DFT results

WC run on GaBN2 (space group P3m1) finished: average electron effective mass = 0.36 m_e
LAK run on SnSiGe2 (space group R3m) (remark: doubtful: the gap is so narrow that the bands may be crossed or inverted) finished: calculated direct gap Eg,dir = 0.135 eV
GGA-PBE run on Ga6As5Sb (space group Cm) finished: calculated E_gap = 0.0 eV
vdW-DF-cx run on Ga4TeSe3 (space group P3m1), under uniaxial strain of +1.2% in the [11-20] direction finished: hole effective mass mh* harmonically averaged over directions = 0.136 m_e, E_strain = 1.141 meV/atom, stress along the uniaxial loading direction (positive for tension) = 0.804 GPa